When tetragonal RuNiAl2 (P4/mmm) (+0.8% uniaxial strain along [001]) is calculated with PET-OMat-S (machine-learned potential), the volume is 12.9 Å³ per atom.
When hexagonal InGaTe3 (P6_3/mmc) is calculated with MACE-MPA-0 (machine-learned potential), the volume is 32.7 Å³ per atom.
When orthorhombic Li2Sn2O5 (Ccc2) (+0.5% uniaxial strain along [010]) is calculated with rigid-ion Morse (force field), the volume is 15.7 Å³ per atom.
When Ba2MnCrO6 (P4/mmm) is calculated with PBEsol (remark: not the ground state), the volume is 11.9 Å³ per atom.